Computed values

Within rev-vdW-DF2, the transition state for diffusion of C into the Si-terminated MnP-type RhSi(011) surface (axis setting b < a < c, 1.3 C atoms nm⁻², between the preferred surface site and the preferred site 0 to 2.15 Å below the surface) is found to have a vibrational frequency of C in the fixed host (lower of two modes across the path) of 444 cm⁻¹ and a vibrational frequency of C in the fixed host (higher of two modes across the path) of 646 cm⁻¹.

Within rev-vdW-DF2, atomic C on the stepped Rh(211) surface (1.4 C atoms/nm², most stable site) is found to have a vibrational frequency of C in the fixed host (lowest of three modes) of 330 cm⁻¹, a vibrational frequency of C in the fixed host (middle of three modes) of 565 cm⁻¹ and a vibrational frequency of C in the fixed host (highest of three modes) of 570 cm⁻¹.